compound  case  method  remark  result
SiHCl₂ adsorbed on (112)-oriented, Si-terminated tetragonal MoSi₂ after prior adsorption of 9.7 N atoms/nm²  1.24 nm² cell  rev-vdW-DF2  the surface itself rearranges; the layer has a lower arrangement that the search missed; may include a further rebuilding of the surface  shortest bond from adsorbate Si to surface Si 2.37 Å; shortest bond from adsorbate Cl to surface Si 2.46 Å; longest Cl-Si bond length within the adsorbate 2.18 Å; Si-H bond length within the adsorbate 1.49 Å
SiH2 adsorbed on Ni/Si-terminated NiSi(111)  -  rev-vdW-DF2  -  shortest bond from adsorbate Si to surface Si 2.37 Å; Si-H bond length within the adsorbate 1.50 Å
adsorbed SiCl₂F on Si-terminated NiSi₂(111)  -  rev-vdW-DF2  -  shortest bond from adsorbate Si to surface Si 2.34 Å; F-Si bond length within the adsorbate 1.60 Å; Si-Cl bond length within the adsorbate 2.06 Å
SiHCl2 adsorbed on Si-terminated CoSi2(111) precovered with 16.1 Si per nm²  1.12 nm² cell  rev-vdW-DF2  -  shortest bond from adsorbate Si to surface Si 2.36 Å; Cl-Si bond length within the adsorbate 2.07 Å; Si-H bond length within the adsorbate 1.49 Å
SiF adsorbate on a Si/Ti-terminated (131) slab of C54-type TiSi₂ (bulk axes a < b < c)  -  rev-vdW-DF2  some starts fell apart, so it may be short-lived  shortest bond from adsorbate Si to surface Si 2.36 Å; shortest bond from adsorbate Si to surface Ti 2.78 Å; F-Si bond length within the adsorbate 1.63 Å
SiH2I adsorbed on Si-terminated ZrSi2(021) (axes c < a < b)  -  rev-vdW-DF2  -  shortest bond from adsorbate Si to surface Si 2.32 Å; shortest bond from adsorbate Si to surface Zr 2.99 Å; shortest bond from adsorbate H to surface Zr 2.15 Å; longest Si-H bond length within the adsorbate 1.56 Å; Si-I bond length within the adsorbate 2.47 Å